formula & symmetry & system & experimental value & method & remark & E_f [eV atom⁻¹] \\
\hline
Ge2Te5V2 & No. 164 & P-3m1 order with 0% unlike pairs & - & r2SCAN+rVV10 & doubtful: it includes the strain energy of another functional's geometry & -0.2 \\
BiAsSeTe2 & - & sheet & - & DFT (PBE) & - & -0.1 \\
Cd3S3SeZn & No. 6 & - & - & DFT (PBEsol) & - & -0.6 \\
AgCl6Cs2Sb double perovskite & No. 225 & - & - & LAK & - & -1.6 \\
RuS2 & P-3m1 & - & RuS2 (Pa-3): formation enthalpy -201 kJ/mol & DFT-LDA & - & -0.4 \\
C4Nb3Zr3 & No. 156 & - & - & DFT-LDA & - & -0.6 \\
O6ScSr2Ta & No. 123 & - & - & r2SCAN meta-GGA & - & -3.5 \\
As4AuCo & No. 12 & - & - & rev-vdW-DF2 & - & 0.1 \\
HfN3NbTa & No. 38 & - & - & SevenNet-0 (machine-learned potential) & - & -1.2 \\
Nb4P8Pd3 & No. 115 & - & - & DFT (PBEsol) & doubtful: it includes the strain energy of another functional's geometry & -0.6 \\
MoSi2Ti & No. 47 & - & - & DFT (PBE) & - & -0.3 \\
S3Se7Sn5 & No. 8 & - & - & r2SCAN+D3(BJ) & doubtful: it includes the strain energy of another functional's geometry & -0.5 \\